First-principles data

Fm-3m Ag(111) on Pnma BiCuS2(001), fit 3 by r2SCAN+rVV10 => shortest nearest-neighbor distance across the interface 2.52 Å, interface dipole Δ -0.0420 eV
P-43m Cu3VSe4(110) grown on Ia-3 Dy2O3(110) by r2SCAN+rVV10 with HSE06 band edges (remark: 4f levels left out) => E_v(Cu3VSe4) - E_v(Dy2O3) 2.23 eV, E_c(Cu3VSe4) - E_c(Dy2O3) -1.57 eV
I4_1/amd TiO2(112) grown on Cmc2_1 ZrGeTe4(010) by r2SCAN+rVV10 with HSE06 band edges => E_v(TiO2) - E_v(ZrGeTe4) -3.30 eV, E_c(TiO2) - E_c(ZrGeTe4) -0.343 eV
I4_1/amd YSi2(001) covered by I4_1/amd WB(112), coincidence cell 2 by r2SCAN+rVV10 => work of separation 2.64 J m⁻², shortest nearest-neighbor distance across the interface 2.02 Å, Φ(WB) − Φ(YSi2) 0.309 eV
Fm-3m Rh(110) on F-43m GaSb(110), fit 2 by r2SCAN+rVV10 (remark: this method failed a lab check: work of separation) => work of separation 3.37 J m⁻²
P42/mnm MgSb2O6(100) on P4mm BaTiO3(100), fit 2 by r2SCAN+rVV10 with HSE06 band edges => E_v(MgSb2O6) - E_v(BaTiO3) -0.921 eV, E_c(MgSb2O6) - E_c(BaTiO3) -0.933 eV
F-43m Li2AgSb(110) on Fd-3m Si(100), fit 2 by r2SCAN+rVV10 with HSE06 band edges => E_v(Li2AgSb) - E_v(Si) 0.980 eV, E_c(Li2AgSb) - E_c(Si) 0.530 eV
P63/m Nb3S4(10-10) on Fm-3m Co(110) by r2SCAN+rVV10 => work of separation 2.18 J m⁻², shortest nearest-neighbor distance across the interface 2.49 Å, Φ(Nb3S4) − Φ(Co) -0.873 eV
Fm-3m CaF2(110) grown on Cmc2_1 Bi2GeO5(100) by r2SCAN+rVV10 with HSE06 band edges => E_v(CaF2) - E_v(Bi2GeO5) -2.59 eV, E_c(CaF2) - E_c(Bi2GeO5) 3.37 eV
NbRhSb (Pnma) by r2SCAN+rVV10 => calculated E_gap 0.00 eV
P6_3/mmc MoTe2(0001) covered by R-3m Sr2NI(0001) by r2SCAN+rVV10 => work of separation 0.159 J m⁻², shortest nearest-neighbor distance across the interface 3.89 Å, interface dipole Δ -0.0942 eV
Cmcm TiSi2(021) on Pnma YAlO3(100), fit 2 by r2SCAN+rVV10 => shortest nearest-neighbor distance across the interface 1.73 Å, interface dipole Δ 1.28 eV
ML MoSe2 in contact with Al(111) by r2SCAN+rVV10 with HSE06 band edges (remark: this method failed a lab check: a barrier's change between two contacts, against spectra) => φ_Bn 0.492 eV, φ_Bp 1.31 eV
ML PbI2 in contact with Ag(110) by r2SCAN+rVV10 => unrelaxed W_sep 0.426 J m⁻², interlayer distance 2.59 Å, contact work function 4.20 eV, change in E_vac after adding the 2D layer -0.334 eV
PtGe on an AlAs(001) substrate by r2SCAN => interfacial energy γ 0.482 J m⁻²
interface of AlAs with Ge (substrate: GaAs0.5P0.5(110)) by HSE06+SOC => E_v(AlAs) - E_v(Ge) -1.27 eV, calculated band gap of AlAs 1.70 eV, calculated band gap of Ge 0.556 eV; vs experiment: the interface of Ge with AlAs: valence band offset = 0.93 eV (Ge's edge is the higher, 300 K)